Calculated properties

Compound & Symmetry & System & Method & Remark & Result \\
\hline
HfN & Fm-3m & free-standing 0.39 nm thick (111) film, 3 atomic layers, both faces Hf-terminated & PBEsol on rescaled r2SCAN geometries & this method missed its lab check on elements' work functions & electron work function 4.62 eV \\
H-terminated 4H-SiC(0001) (one H per top Si) with 12.2 H per nm² replaced by I & - & 0.98 nm² cell & r2SCAN+rVV10 & a rebuilt layer, which a real surface needn't reach; on the hexagonally stacked one of this polytype's two terraces & avg. Bader partial charge prior to modification, surface Si binding 1 added I 2.87 e; mean Bader charge of surface Si bonded to 1 added I, after modification 2.71 e; average initial length of the Si–C back bonds left unbroken by the modification, for surface Si atoms that bond to 1 added I 1.879 Å; post-modification average Si–C back-bond distance (unbroken bonds) at surface Si sites with 1 added I 1.837 Å \\
ZrBr$_4$* + SiCl$_3$* → ZrBr$_3$* + SiBrCl$_3$* on Si-terminated ZrSi$_2$(021), indexed in the c < a < b setting & - & - & r2SCAN+rVV10//rev-vdW-DF2 & this method puts whole depositions too far uphill & ΔE$_{rxn}$ (species adsorbed separately) 0.96 eV \\
reaction Co(CO)$_3$(NO)* → Co(CO)$_2$(NO)* + CO* on Al/Co-terminated CoAl(110) precovered with 2.2 CH$_3$CH(CH$_2$)CH$_3$ per nm² & - & 0.91 nm² cell & rev-vdW-DF2 & this method missed its lab check on clean surfaces' barriers; the saddle is mainly another motion than the bond's breaking; the clean surface's value is doubtful; it binds differently on the clean surface & transition-state energy relative to that on the clean surface, both referenced to the gas phase -0.20 eV \\